Computed values

With EAM (force field), we obtain for CoPt2Ni (P4/mmm) an average volume per atom of 12.8 Å3/atom.
With HSE06, we obtain for V5Sn (Cmmm) a density of electronic states g(E) within roughly 0.2 eV on either side of the Fermi level of 0.526 states/eV per atom.
Calculations on Nb3Mo5 (Cmmm) with PET-MAD-S 1.6 (machine-learned potential) yield an average volume per atom of 16.5 Å3/atom.
With LDA, we obtain for Cs2BaCl2Br2 (I4/mmm) a conduction-band effective mass of 0.40 m0.
With LDA, we obtain for Ba2CuAg (R3m) an average volume per atom of 34.8 Å3/atom.
With r²SCAN, we obtain for Mg4Pt3AuAl2 (C2) a formation enthalpy of -0.81 eV/atom.
Calculations on AuAg2Zn (C2/m) with r²SCAN yield a density of electronic states g(E) within roughly 0.4 eV on either side of the Fermi level of 0.275 states/eV per atom.
Calculations on MgHfPtZn (F-43m) (at 5 GPa) with optPBE-vdW yield a density of electronic states g(E) within roughly 0.2 eV on either side of the Fermi level of 0.459 states/eV per atom and a ⟨vF⟩ of 4.356 10⁵ m/s.
Calculations on scheelite-type calcium molybdate (+2% biaxial strain in the (001) plane, other dimensions held) with PBEsol yield an ε(0) of 12.9. When unstrained CaMoO4 (I41/a) is measured, the static permittivity is 10.79.
Calculations on InGaAl2P4 (Cm) (-1.5% biaxial strain in the (001) plane) with r²SCAN yield a longest In–X distance (X = first-shell neighbor) of 2.525 Å and an out-of-plane strain normal to (001) of 1.214 %.
With LDA, we obtain for 4H hexagonal silver (-2% biaxial strain in the (0001) plane) a density of electronic states g(E) within roughly 0.2 eV on either side of the Fermi level of 0.265 states/eV per atom, a ⟨vF⟩ of 13.81 10⁵ m/s and an average in-plane stress (tensile positive) of -4.811 GPa.
With HSE06, we obtain for In3AlAs4 (P3m1) a calculated Eg^dir of 0.819 eV.